{"compound": "Mg3AuZn2 (110) surface", "space_group": "P4/mmm", "system": "4.7 Å thin film", "method": "PBEsol", "remark": "doubtful: the cells may differ in a second way, such as a distortion that only some of them made, so their differences needn't come from the stated change", "work function [eV]": 3.82}
{"compound": "Ca2Mg3Ga", "space_group": "R-3m", "system": "neutral vacancy on the Mg sublattice, periodic cell with 24 atoms", "method": "r2SCAN", "mean radial shift ⟨Δr⟩ of the defect's first neighbours (negative if inward) [angstrom]": -0.029, "maximum host-atom displacement [angstrom]": 0.084}
{"compound": "CsCl-type MnRh", "system": "Ni substitutional on Rh, 1/16 substitution", "method": "r2SCAN", "average DOS within approximately ±0.4 eV of the Fermi level [states/eV per atom]": 0.742, "spin polarization P close to the Fermi level [%]": 61.99, "net spin magnetisation per cell [μ_B]": 67.41, "maximum spin magnetic moment on a single atom [μ_B]": 3.784}
{"compound": "MnIr4Ga3", "space_group": "I4/mmm", "method": "PBEsol+DMFT", "largest local d moment surviving at long times in the paramagnet [μ_B]": 3.824, "max. instantaneous d moment [μ_B]": 3.944}